Simulation summary

Compound	Symmetry	Case	Functional	Remark	Result	observed
HfZr2Mn3 intermetallic	#164	non-spin-polarized	r2SCAN	doubtful: the average over energy may be far from the value at the Fermi level itself, and can even change the other way	density of states within about 0.4 eV of the Fermi level 1.447 states/eV per atom	-
ZrTi3Se12	Cm	+1% uniaxial strain along [100]	rev-vdW-DF2	-	density of states within about 0.4 eV of the Fermi level 0.231 states/eV per atom; energy relative to the unstrained cell 0.630 meV/atom; uniaxial stress, positive in tension 0.945 GPa	-
LaTaN2O	#154	-	mBJ	-	hole mass (harmonic mean over directions) 1.258 m_e; median energy of the optical transitions 6.000 eV	-
wurtzite indium monoantimonide	-	-	LDA	doubtful: it includes the strain energy of another functional's geometry	energy of formation -0.1 eV/atom	InSb (cubic, F-43m): formation enthalpy = -30.5 kJ/mol (298 K)